Calculated properties

- MgSrK2Br6 (P21/c): r²SCAN+rVV10 energy separation ΔE to the next valence band 0.00 eV